Computed values

## Os(0001)/YOF(0001)
r2SCAN+rVV10 with HSE06 band edges results
electron barrier: 3.31 eV

## Fm-3m GdSb(100) on Cmcm ScGe(111)
r2SCAN+rVV10 results
work of separation: 1.34 J/m²
shortest distance across: 2.85 Å
contact potential: -0.07 eV

## Pm-3m AuZn(100) on I-43d Sc4C3(100)
r2SCAN+rVV10 results
shortest distance across: 2.10 Å

## KNbO3(010) with a CdO(100) overlayer
r2SCAN+rVV10 with HSE06 band edges results
valence offset (film less substrate): 0.60 eV
conduction offset (film less substrate): -1.81 eV

## largely disordered CuHf on amorphous HfO2 with 2 O/nm² between them
r2SCAN with HSE06 band edges results
remark: a learned potential made the glass; doubtful
hole barrier: 4.43 eV

## film of CoSi(110) on RbErS2(10-14)
r2SCAN+rVV10 with HSE06 band edges results
remark: this method failed a lab check: a barrier's change between two metals on one substrate; 4f levels left out
electron barrier: 1.25 eV
hole barrier: 1.91 eV

## 1L MoS2/amorphous Ti0.5Y0.5O1.27N0.32 interface
r2SCAN with hybrid band edges results
remark: a learned potential made the glass; this method failed its lab check
electron barrier: 2.065 eV
hole barrier: 0.09 eV

## BaB2Se6(001) with a Fe2B(211) overlayer
r2SCAN+rVV10 results
remark: this method failed a lab check: work of separation
work of separation: 1.43 J/m²

## Bi2Te3(0001) with a PbCl2(001) overlayer
r2SCAN+rVV10 results
work of separation: 0.30 J/m²
shortest distance across: 3.59 Å
interface dipole: 0.08 eV

## Cu2O(110) with a c-BN(110) overlayer
r2SCAN+rVV10 results
work of separation: 1.58 J/m²
shortest distance across: 1.53 Å
interface dipole: 1.02 eV

## Pd2Ge on ZnO(10-10)
r2SCAN with HSE06 band edges results
remark: this method failed its lab check
electron barrier: 0.14 eV
hole barrier: 2.36 eV

## F-43m AlSb(110) on Pca21 ZrO2(110)
r2SCAN+rVV10 results
work of separation: 1.24 J/m²
shortest distance across: 1.73 Å
interface dipole: 1.98 eV

## crystalline MoTaC2 on amorphous HfO2 with 4.5 O/nm² between them
DFT (r2SCAN) results
remark: a learned potential made the glass
work function of the parted electrode: 5.340 eV

## CuZn(110)/ReB2(10−10)
r2SCAN+rVV10 results
work of separation: 3.82 J/m²
work of adhesion (at most twice the metal's surface energy): 3.23 J/m²
contact angle: 0 degrees
spacing: 1.86 Å

## monoclinic ZrO2(11-1) with a Pd2B(110) overlayer
r2SCAN+rVV10 results
shortest distance across: 2.16 Å
interface dipole: 0.29 eV

## Pm-3m TbHg(110) on Pm-3m HfRu(110)
r2SCAN+rVV10 results
work of separation: 3.03 J/m²
shortest distance across: 2.94 Å
contact potential: -0.75 eV

## cubic ZnS(110) with a CrB(111) overlayer
r2SCAN+rVV10 results
shortest distance across: 1.87 Å
interface dipole: 0.82 eV

## CoAl(110)/SrF2(111)
r2SCAN+rVV10 results
remark: this method failed a lab check: a work of adhesion's change between two substrates
work of separation: 0.44 J/m²
work of adhesion (at most twice the metal's surface energy): 0.44 J/m²
contact angle: 147 degrees

## interface of CdS0.0625Se0.8125Te0.125 with Hg0.5Cd0.1875Mg0.3125Se on GaSb(110)
HSE06+SOC results
electron barrier from the first layer into the second: -0.316 eV
hole barrier from the first layer into the second: 0.126 eV
calculated first layer's gap: 1.248 eV
calculated second layer's gap: 1.058 eV

## TiPtGe(100) with a ScRh3(100) overlayer
r2SCAN+rVV10 results
shortest distance across: 2.46 Å
interface dipole: 0.38 eV

## amorphous SiO2–Nb3W interface
r2SCAN with HSE06 band edges results
remark: a learned potential made the glass; doubtful
hole barrier: 5.318 eV

## amorphous Zr0.9Hf0.1O2 on GaN
dielectric-dependent PBE0 results
remark: a learned potential made the glass
calculated insulator gap: 5.577 eV

## interface of Ba0.5Sr0.5Hf0.25Sn0.75O3 with BaZrO3 on Ba0.5Sr0.5Hf0.25Sn0.75O3(001)
a dielectric-dependent hybrid+SOC results
hole barrier from the first layer into the second: -0.182 eV
calculated first layer's gap: 4.963 eV
calculated second layer's gap: 5.291 eV

## F-43m GaAs(110) on P-4m2 InGaAs2(100) [zincblende (110)], fit 3
hybrid DFT (HSE06) results
remark: this method missed its lab check
valence offset (film less substrate): -0.12 eV
conduction offset (film less substrate): 0.63 eV

## Ti2Pd3/Ge(100)
DFT (r2SCAN) results
interface energy: 0.30 J/m²

## Pb(111) on HfSiO4(100) (zircon structure)
r2SCAN+rVV10 results
spacing: 2.41 Å

## P-4m2 CdZnTe2(001) [zincblende (100)] on P3121 Te(10-10)
r2SCAN+rVV10 results
work of separation: 0.28 J/m²
shortest distance across: 2.88 Å
interface dipole: 0.53 eV

## SiO2(100) (I-42d) with an InP(110) overlayer
r2SCAN+rVV10 results
shortest distance across: 1.68 Å

## SiSe2(100) with an As2Te3(100) overlayer
r2SCAN+rVV10 with HSE06 band edges results
valence offset (film less substrate): 1.46 eV
conduction offset (film less substrate): -0.53 eV

## film of YbSi2(11-20) on InSe(0001) (P-6m2)
r2SCAN+rVV10 with HSE06 band edges results
remark: this method failed a lab check: a barrier's change between two metals on one substrate
electron barrier: -0.31 eV
hole barrier: 1.41 eV

## 1L WSe2/amorphous Tb0.6In0.4O1.5 interface
r2SCAN with hybrid band edges results
remark: a learned potential made the glass; this method failed its lab check; 4f levels left out
electron barrier: 1.053 eV
hole barrier: 1.439 eV

## Ti3Ca on amorphous Al2O3
DFT (r2SCAN) results
remark: a learned potential made the glass; this method failed a lab check: effective work function on HfO₂
effective work function: 3.335 eV